TiCl$_{3}$ (space group C2/c, No. 15)
functional: HSE06+D3(BJ)
calculated E$_{LUMO}$ − E$_{HOMO}$: 1.941 eV
largest atomic spin magnetic moment: 0.866 μ_B

In2Si2O7 (space group C2/m), Se substituting for In, 1 in 6
functional: DD-r2SCANH
calculated E$_{LUMO}$ − E$_{HOMO}$: 3.873 eV
net μ$_{spin}$ per cell: 1 μ_B
largest atomic spin magnetic moment: 0.386 μ_B

B$_{4}$PAsSb$_{2}$ (space group I-42m, No. 121), neutral Sb monovacancy, 32 atoms/cell
functional: MS0
calculated E$_{LUMO}$ − E$_{HOMO}$: 0.000 eV

ordered Sc$_{0.4}$In$_{0.2}$Al$_{0.4}$N (space group Imm2, No. 44), neutral N monovacancy (next to 4 Al and 2 Sc), 50 atoms/cell
functional: DFT-HSE06
calculated E$_{LUMO}$ − E$_{HOMO}$: 0.000 eV

ordered Hf$_{0.25}$Zr$_{0.75}$S$_{1.5}$Se$_{0.5}$ (space group P1, No. 1), neutral S monovacancy (site 3 of 6), 24 atoms/cell
functional: vdW-DF-C09
remark: doubtful: the moment doesn't fit the electron count, so bands are partly filled on this k-mesh
calculated E$_{LUMO}$ − E$_{HOMO}$: 0.000 eV

LaK$_{2}$RbBr$_{6}$ (space group R3, No. 146), neutral La monovacancy, 40 atoms/cell
functional: RS-DDH
calculated E$_{LUMO}$ − E$_{HOMO}$: 3.748 eV
net μ$_{spin}$ per cell: 3 μ_B
largest atomic spin magnetic moment: 0.456 μ_B

TiPbO$_{3}$ (space group P2$_{1}$/m, No. 11), Sb replacing Pb, 1/6 substitution
functional: DD-RSH-CAM
calculated E$_{LUMO}$ − E$_{HOMO}$: 2.795 eV
net μ$_{spin}$ per cell: 1 μ_B
largest atomic spin magnetic moment: 0.728 μ_B

ordered In$_{0.5}$Ga$_{0.5}$As$_{0.75}$Sb$_{0.25}$ (space group Pmm2, No. 25), Ge replacing Ga (next to 4 As), 1/8 substitution
functional: DFT-HSE06
calculated E$_{LUMO}$ − E$_{HOMO}$: 0.000 eV

Al$_{2}$Ru (space group Fddd, No. 70), vanadium replacing Ru, 1/8 substitution
functional: DFT-HSE06
calculated E$_{LUMO}$ − E$_{HOMO}$: 0.000 eV
net μ$_{spin}$ per cell: 3 μ_B
largest atomic spin magnetic moment: 2.386 μ_B

PbCdSn2Se4 (space group Pmmm), neutral Pb-on-Se antisite (next to 2 Cd and 4 Sn), 32-atom cell
functional: DFT-PBEsol
calculated E$_{LUMO}$ − E$_{HOMO}$: 0.000 eV

ordered In$_{0.75}$Ga$_{0.25}$P$_{0.25}$Sb$_{0.75}$ (space group P1, No. 1), Sn replacing P, 1/4 substitution
functional: SG4
calculated E$_{LUMO}$ − E$_{HOMO}$: 0.000 eV

Ga$_{3}$N$_{2}$P (space group R3, No. 146), Mn replacing Ga (next to 3 N and 1 P), 1/24 substitution
functional: r2SCAN+rVV10
calculated E$_{LUMO}$ − E$_{HOMO}$: 0.288 eV

Cu4Zn2Sn2CSe7 (space group Cm), far pair
functional: r2SCAN+D3(BJ)
calculated E$_{LUMO}$ − E$_{HOMO}$: 0.000 eV

ordered Sn$_{0.25}$Si$_{0.25}$Ge$_{0.5}$ (space group Pmm2, No. 25), neutral Ge monovacancy (site 3 of 6), 32 atoms/cell
functional: AM05
calculated E$_{LUMO}$ − E$_{HOMO}$: 0.000 eV

Pb$_{7}$S$_{6}$Se (space group R-3, No. 148)
functional: DFT-PBEsol
calculated E$_{LUMO}$ − E$_{HOMO}$: 0.186 eV

ZnUBa$_{2}$O$_{6}$ (space group Fm-3m, No. 225), Os replacing U, 1/4 substitution
functional: TPSSh
calculated E$_{LUMO}$ − E$_{HOMO}$: 0.000 eV
net μ$_{spin}$ per cell: 2 μ_B
largest atomic spin magnetic moment: 1.345 μ_B

Ca3Bi2Sb (space group P63/mcm), Ti substituting for Ca, 16.7% Ti
functional: DFT-HSE06
calculated E$_{LUMO}$ − E$_{HOMO}$: 0.000 eV

In6PAs3Sb2 (space group P-4m2), neutral P interstitial, 24-atom cell
functional: r2SCAN+D3(BJ)-ATM
calculated E$_{LUMO}$ − E$_{HOMO}$: 0.000 eV

ordered MoS$_{0.25}$Se$_{0.25}$Te$_{1.5}$ (space group Cm, No. 8), neutral Te on the Mo site (site 3 of 4), 24 atoms/cell
functional: r2SCAN+SOC
calculated E$_{LUMO}$ − E$_{HOMO}$: 0.000 eV

AuCuTeSe3 (space group P21/m), Po substituting for Te, 1 in 8
functional: DFT-r2SCAN
calculated E$_{LUMO}$ − E$_{HOMO}$: 0.000 eV

ordered Sn$_{0.75}$Ge$_{0.25}$SSe (space group P2/m, No. 10), Te replacing S (next to 3 Sn), 1/8 substitution
functional: DFT (LDA)
calculated E$_{LUMO}$ − E$_{HOMO}$: 0.199 eV

SiO$_{2}$ (space group P6$_{3}$22, No. 182), Cu replacing Si, 1/12 substitution
functional: evGW@r2SCAN
calculated E$_{LUMO}$ − E$_{HOMO}$: 4.202 eV

CuK$_{3}$C$_{4}$N$_{4}$ (space group R3c, No. 161), B replacing C (2-fold site), 1/8 substitution
functional: r2SCAN50
calculated E$_{LUMO}$ − E$_{HOMO}$: 5.311 eV
net μ$_{spin}$ per cell: 1 μ_B
largest atomic spin magnetic moment: 0.303 μ_B

SnGe8Si3 (space group Cm), neutral Si vacancy (next to 3 Ge and 1 Si), 24-atom cell
functional: DFT-PBEsol
remark: doubtful: it relaxed to a cell whose proportions differ from the given one's by over 8%
calculated E$_{LUMO}$ − E$_{HOMO}$: 0.000 eV